## Sr$_2$AgSn$_5$ (I4mm)
PBEsol results
density of states within about 0.4 eV of the Fermi level: 0.430 states/eV per atom

## In5GaP5As (P3m1), Ge substituting for P (site 4 of 5), 1 in 20
LDA results
remark: doubtful: the moment doesn't fit the electron count, so bands are partly filled on this k-mesh
net spin moment of the cell: 0.556 μB
largest spin moment on one atom: 0.085 μB

## Sc$_2$Te$_3$ (R$\bar{3}$), (11$\bar{2}$0)-oriented surface, 10.6 Å slab
vdW-DF3-opt1 results
computed band gap: 0.61 eV

## In (P63/m), (0001) surface, 9.8 Å film
PBEsol results
mean distance to the nearest neighbour: 3.142 Å
distance between the film's outermost nuclei: 7.499 Å
shortest distance between two atoms: 3.088 Å